DFT results

WC gives ordered RbTe$_{0.5}$Se$_{0.5}$S$_2$ (P1, No. 1) a m<sub>e</sub>* of 0.87 m_0. HSE predicts that RbLi2SbBr6 (R-3) has a m<sub>e</sub>* of 0.76 m_0. r²SCAN gives Mg<sub>5</sub>CdHg<sub>2</sub>Se<sub>8</sub> (Cm) a m<sub>e</sub>* of 0.13 m_0. r²SCAN gives CsRb<sub>3</sub>Cd<sub>2</sub>Pb<sub>2</sub> (Pm) a m<sub>e</sub>* of 0.36 m_0. r2SCAN+D3(BJ)-ATM gives Hf3ZrPt4Ga2Bi2 (C2) a m<sub>e</sub>* of 0.72 m_0. rVV10 gives a 2D form of TiSn<sub>4</sub>S<sub>9</sub>Se (Cm) (1-layer-thick film) (remark: doubtful: the gap is so narrow that the bands may be inverted) a m<sub>e</sub>* of 1.05 m_0. HSE predicts that NaCl-type MgTe (remark: doubtful) has a m<sub>e</sub>* of 0.22 m_0. DFT-LDA gives CsRbTe<sub>3</sub> (Cmc2<sub>1</sub>) a m<sub>e</sub>* of 0.53 m_0.